At the r2SCAN level, Ag₃Ni₃Sn₂ in P4mm (-1.2% biaxial strain in the (001) plane) (remark: doubtful) shows a strain energy Es of 0.600 meV/atom.

According to r2SCAN, Hf2NbMn3 in R-3m has a crystal density of 10.51 g/cc, an avg. NN distance rNN of 2.664 Å, a cell parameter a of 5.277 Å, a cell parameter along the c axis of 12.09 Å and a mean distance between the niobium site and the 6 closest atoms of 2.525 Å.